| Formula | Space group | Case | Method | Remark | Result |
|---|---|---|---|---|---|
| RuCo2PtAl4 | Cmmm | under -1.5% of biaxial strain in the (001) plane ({100} on the underlying tetragonal axes) | TPSS | - | DOS near EF (about ±0.4 eV) 0.320 states/eV per atom |
| hexagonal HgPtMgSi | P6₃mc | - | PBE | - | DOS near EF (about ±0.4 eV) 0.370 states/eV per atom |
| ZrTiN2 | R-3m | neutral Ti vacancy, 28-atom cell | BLYP | - | DOS near EF (about ±0.4 eV) 0.298 states/eV per atom |
| CsCl-type AlIr | - | Ge_Al defect, 12.5% Ge | PBEsol | doubtful | DOS near EF (about ±0.4 eV) 0.424 states/eV per atom |
| trigonal MoNbSSe₃ | P3m1 | - | rev-vdW-DF2 | - | DOS near EF (about ±0.4 eV) 0.428 states/eV per atom |
| hexagonal AlNbHfC | P6̄m2 | - | RPBE | - | DOS near EF (about ±0.4 eV) 0.322 states/eV per atom |
| ZrTi3N4 | C2/m | Pb substituting for Ti (site 1 of 2), 16.7% Pb | r2SCAN | - | DOS near EF (about ±0.4 eV) 0.324 states/eV per atom |
| rhombohedral Sn₃MoS₈ | R3̄m | Al_Sn defect, 1 in 6 | r2SCAN | doubtful | DOS near EF (about ±0.4 eV) 0.398 states/eV per atom |
| nickeline (NiAs) | P6₃/mmc | (112̄0) slab, 5.4 Å film | vdW-DF-C09 | - | DOS near EF (about ±0.4 eV) 0.651 states/eV per atom |
| orthorhombic ZrHfC | Pmn2₁ | Y_Hf defect, 1 in 8 | r2SCAN | - | DOS near EF (about ±0.4 eV) 0.613 states/eV per atom |
| orthorhombic Ga₂Pt₂TaSc | Pmc2₁ | - | r2SCAN | - | DOS near EF (about ±0.4 eV) 0.593 states/eV per atom |
| monoclinic Au₃Cu₃Ni₂ | P2/m | - | PBEsol | doubtful: the average over energy may be far from the value at the Fermi level itself, and can even change the other way | DOS near EF (about ±0.4 eV) 0.604 states/eV per atom |
| hexagonal TaAs | P6̄m2 | C_As defect, under +1.5% of biaxial strain in the (0001) plane, 12.5% C | PW91 | - | DOS near EF (about ±0.4 eV) 0.349 states/eV per atom |
| monoclinic Mo₃ZrTe₈ | Pm | In_Mo defect (site 2 of 3), 1 in 6 | rVV10 | - | DOS near EF (about ±0.4 eV) 0.624 states/eV per atom |
| rhombohedral Zr₃C₂ | R3m | Si_C defect (site 1 of 2), 25% Si | PBE | doubtful: the average over energy may be far from the value at the Fermi level itself, and can even change the other way | DOS near EF (about ±0.4 eV) 0.615 states/eV per atom |
| monoclinic W₂Nb₂Se₇Te | Cm | - | LDA | doubtful | DOS near EF (about ±0.4 eV) 0.470 states/eV per atom |
| tetragonal Ru₂LaP₂ | I4/mmm | - | PBEsol | - | DOS near EF (about ±0.4 eV) 0.499 states/eV per atom |
| hexagonal Si₂CGe | P6₃mc | - | PBE | - | DOS near EF (about ±0.4 eV) 0.194 states/eV per atom |
| hexagonal Hg₂La | P6/mmm | Hg_La⁰ defect, 36-atom cell | PBEsol | - | DOS near EF (about ±0.4 eV) 0.677 states/eV per atom |
| orthorhombic TaTiSi₄ | F222 | As_Si defect (14-fold site), 1 in 24 | PBEsol | - | DOS near EF (about ±0.4 eV) 0.294 states/eV per atom |
| ZrTa2C3 | Pmmn | neutral Ta vacancy (site 1 of 2), 24-atom cell | PBE | - | DOS near EF (about ±0.4 eV) 0.261 states/eV per atom |
| orthorhombic NiPdPtFe | Pmmm | - | vdW-DF | - | DOS near EF (about ±0.4 eV) 0.933 states/eV per atom; spin polarization ratio near the Fermi energy -54.94 %; largest single-site spin moment (m_max) 3.149 Bohr magnetons |
| rhombohedral NiRuGe₄ | R3̄m | Ge_Ni⁰ defect, 24-atom cell | vdW-DF-C09 | - | DOS near EF (about ±0.4 eV) 0.453 states/eV per atom |
| trigonal ZrTe₂ | P3̄m1 | - | PBEsol | - | DOS near EF (about ±0.4 eV) 0.335 states/eV per atom |